Simulation summary

Formula; Symmetry; Case; Functional; Remark; Result; expt.
Sn3CdO4; -; sheet; HSE06@PBE; -; calculated minimum vertical band gap 2.382 eV; -
NiFeSr2O6; P4/mmm; -; PBE; -; "density of states within about 0.2 eV of the Fermi energy 0.612 states/eV per atom; maximum site-projected spin moment 2.674 μ_B"; -
pyrochlore-type lanthanum zirconium oxide; -; uniaxially strained by -2.4% along [001]; HSE06@PBE; -; calculated minimum vertical band gap 5.551 eV; -
Mg4CdS4Te; R3m; -; PBE; -; volume per atom 25.5 Å³ per atom; -
PbSiPAs; R3m; at 2 GPa; rev-vdW-DF2; -; relative volume variation -3.390 %; -
2H-carborundum; -; -; SCAN; doubtful: it includes the strain energy of another functional's geometry; formation enthalpy -0.33 eV/atom; SiC (β, cubic, F-43m): formation enthalpy -65.3 kJ/mol (298 K)
Al2WB2; Imm2; -; r²SCAN; doubtful: it includes the strain energy of another functional's geometry; formation enthalpy 0.10 eV/atom; -
GaScO3; R32; -; PBEsol; -; "lowest ω_opt(Γ) (< 0 if imaginary) 170.7 cm-1; orientationally averaged electronic relative permittivity ε_r,∞ 4.646; directionally averaged long-wavelength refractive index 2.155; signed birefringence (n_ε − n_ω) -0.075"; -